Computed values

formula	space group	case	functional	result
tetragonal Hg3BeS4	No. 121	-	r²SCAN	ν of the strongest IR band 476 cm^-1; integrated intensity of the strongest infrared absorption band 1286 km/mol; infrared intensity sum 3633 km/mol; highest LO frequency of the IR-active modes 512 cm^-1
SnSeS	C2/m	at 300 K	r2SCAN+rVV10	a-axis phonon thermal conductivity κph 1.8 W/m-K; b-direction phonon thermal conductivity kph 12 W/m-K; lattice thermal conductivity along [001] 12 W/m-K